(111)-stacked superlattice of perovskite-structured SrTiO3 and SrZrO3, 1 and 3 cation planes in turn, stress-free | LDA (remark: not checked against measurements) | E_form from 0.25 perovskite-type SrTiO3 and 0.75 perovskite-type SrZrO3 61.1 meV per formula unit